Simulation summary

compound; symmetry; case; method; remark; result
gas-phase reaction HfCl4(thf) → HfCl4 + THF; -; thf: tetrahydrofuran; PBE0-D3(BJ); -; "Hf-O distance to the leaving ligand in the reactant 2.288 Å; total Wiberg-Mayer bond order to the leaving ligand 0.31; relaxed force constant of the bond that breaks 85 N/m; Bader charge on the leaving ligand in the reactant 0.06 e; electronic dissociation energy to unrelaxed fragments 132 kJ/mol"
Ta + Os system (two neutral atoms in free space); -; lowest electronic state found, relative to the separate atoms; scalar-relativistic r2SCAN; "not checked against measurements; lacks spin-orbit coupling, which matters here"; "interaction energy (1.8 Å apart) -3.652 eV; interaction energy (2 Å apart) -5.624 eV"
In,Nb-codoped polar orthorhombic ZrO2 (Pca2₁) with 12.5% In and 12.5% Nb on the cation sites; -; stress-free, one quasi-random Zr24In4Nb4O64 cell; HSE06 hybrid DFT; -; "mean static permittivity (at fixed strain) 27.1; static permittivity along the long axis a (at fixed strain) 21.4; static permittivity along b (at fixed strain) 29.7; static permittivity along the polar axis c (at fixed strain) 30.1"
BaCu8As4; I4/m; r2SCAN structure; r2SCAN + Boltzmann transport with a constant mean free path; "this method missed its lab check; so anisotropic that a polycrystal's value can lie far from the mean"; "apparent carrier density from the size of the mean Hall coefficient at 295 K 1.62 ×10²² cm⁻³; Hall mobility at 295 K per nm of mean free path 1.70 cm²/(V s)"
F interstitial in amorphous In-Ga-Zn-O (In:Ga:Zn = 2:1:2); -; at a site where it rests at charge -1 as a fluoride ion, with F bonded to Zn at 1.95 Å, In at 2.09 Å, Fermi level at the conduction band minimum, against ½F2; r2SCAN meta-GGA; "a learned potential made the glass; not checked against measurements; one site in one model"; formation energy (charge -1) -2.51 eV
tetragonal (P42/nmc) ZrO2 with Lu on 12.5% of the cation sites and compensating vacancies on 3.12% of the O sites; -; stress-free, one quasi-random Zr28Lu4O62 cell; r2SCAN meta-GGA; the same calculation in r2SCAN+rVV10 missed its lab check; "mean static permittivity (at fixed strain) 35.7; lowest principal static permittivity (at fixed strain) 23.9; middle principal static permittivity (at fixed strain) 41.2; highest principal static permittivity (at fixed strain) 41.9"
diamond cubic Si; Fd-3m; B on Si's site next to a vacancy of Si, charge 0, spin 1/2, about Cs symmetry, nucleus: Si with 4 Si at 2.35 to 2.36 Å, 3.81 Å from the atom with the most spin, mean of 2 alike; DD-PBE0 on HSE06 geometries; the isotropic part lacks core polarization; "isotropic ²⁹Si hyperfine coupling a -26.4 MHz; axial ²⁹Si hyperfine coupling b (A∥ = a + 2b) -4.42 MHz"
CuAu-ordered GaAlAs2; P-4m2; interstitial N, an ordered alloy; HSE06 hybrid DFT; "a lower state may be missing; this method missed its lab check"; "transition level above valence band (0/-1) 0.96 eV; transition level below conduction band (0/-1) 0.88 eV"
amorphous In-Ga-Zn-O (In:Ga:Zn = 4:2:3); -; "13 non-hydroxyl O atoms (those within 4 Å of the defect) at interstitial H (charge -1; as a hydroxyl; nearest metals Zn at 2.7 Å, Ga at 2.7 Å, Zn at 2.7 Å, In at 2.8 Å and In at 3.0 Å)"; r2SCAN meta-GGA; "not checked against measurements; a learned potential made the glass; metals trap two of the electrons, and in HSE06 such forms are almost never as stable as charge +1; includes a lasting rearrangement of the glass; without the cell's charged background, about 0.2 eV higher per unit of positive charge"; mean initial-state O 1s binding-energy shift (relative to the same atoms without the defect) -0.04 eV
pristine (-111) facet of monoclinic-phase ZrO2; -; ordered monolayer of the phosphonic acid C4H11O3P (R-PO(OH)2 → RPO3H* + H*, R = butyl, H* on a surface anion); r2SCAN+rVV10 on rev-vdW-DF2 geometries; "not checked against measurements; a small difference, which magnifies errors; at one density or more, a proton has passed between the heads, so the equation gives their average form; at one density or more, protons moved, so the layer isn't quite the equation's product"; reaction energy per added molecule (on going from 2.25 to 4.51 per nm², negative if favourable) -2.1 eV
polar Pca2₁ phase of Hf0.5Zr0.5O2 with 6.25 cat.% Ge; -; clamped to the polar phase's (111) plane at 0% biaxial strain, in its own lowest orientation, one quasi-random Hf15Zr15Ge2O64 cell; HSE06 on r2SCAN+rVV10 geometries; not checked against measurements; energy relative to the polar Pca21 film 0.0 meV per formula unit
the aqueous cleavage of the Nb-O bond of NbO(OH)2-ONbO(OH)2 (a cluster model of Nb2O5) by HCl; -; 3 further explicit waters, etchant at 1 mol/L, its parts already together, a path on which the metal first binds the new group; LC-ωPBE-D3(BJ)/SMD//B3LYP-D4; "this method missed its lab check; the metal has fewer neighbors than in many solids, so may react far more easily than its film; the metal may hold too few waters; ωB97M-V's barriers on metals are below measured ones; forms with a further bridge, which can be much lower, were left out"; "Gibbs energy barrier at 25 °C (largest rise from the reactants or any minimum reached first) 54.7 kJ/mol; log10 of the Eyring rate per bond in s⁻¹ (25 °C, 1 mol/L of preassociated etchant) 3.2"
amorphous InGaZnO4 of low density (5.24 g/cm³); -; "O atom (bonded to 3 In and 1 Ga; 2.68 Å from the defect) at an O vacancy holding two H (charge +2; as one H on metal and a hydroxyl; the missing O was bonded to 2 In and 1 Ga; nearest metals Ga at 1.8 Å, In at 2.3 Å, In at 2.4 Å, Ga at 3.2 Å and In at 3.4 Å)"; HSE06 on r2SCAN geometries; "such values missed their lab check; a learned potential made the glass"; quadrupole coupling C_Q of ¹⁷O 2.58 MHz
gaseous GeCl4(NMe3)⁻; -; doublet, in loosely held pieces, anion of: tetrachloro(trimethylamine)germanium; ωB97X-D3(BJ); -; "Hirshfeld charge on the Ge atom 0.26 e; least positive Hirshfeld charge on one Cl atom -0.33 e; most positive Hirshfeld charge on one Cl atom -0.24 e; Hirshfeld spin population on the Ge atom 0.37; lowest Hirshfeld spin population on one Cl atom 0.06; highest Hirshfeld spin population on one Cl atom 0.21"
gaseous ZrH2Cl; -; name: chlorodihydridozirconium; r2SCAN-D4//ωB97X-D3(BJ); "not checked against measurements; a structure keeps a stray imaginary mode; a ground state's spin is unsure"; adiabatic electron affinity 1.14 eV
fluorine-terminated m-HfO2(-111) with a F surface density of 18.3 nm⁻²; -; "ligand transfer F* + SiCl4 → Cl* + SiFCl3, which hands Cl to a top Hf atom (originally bonded to 5 F and 3 O; already with 1 Cl in place of as many F), 1.31 nm² cell"; transition-state theory on RPBE//r2SCAN+rVV10; "r2SCAN+rVV10 missed its lab check on barriers; a higher saddle may lie on the way; the products lie above the transition state; the starting surface has a lower form; the surface is metastable, as it has a lower form"; "log10 of the rate of crossing the barrier in s⁻¹ (from the gas at 1 Torr, per free site, 150 °C) -32.1; log10 of the rate of crossing the barrier in s⁻¹ (from the gas at 1 Torr, per free site, 250 °C) -26.0; log10 of the rate of crossing the barrier in s⁻¹ (from the gas at 1 Torr, per free site, 350 °C) -21.7"